According to DFT (r2SCAN), Au2Pt5Mg (I4/mmm) has an interband contribution to ε_2 at 0.5 eV of 94, an interband contribution to ε_2 at 0.75 eV of 82, an interband contribution to ε_2 at 1 eV of 68, an interband contribution to ε_2 at 1.25 eV of 52, an interband contribution to ε_2 at 1.5 eV of 40 and an interband contribution to ε_2 at 2 eV of 25.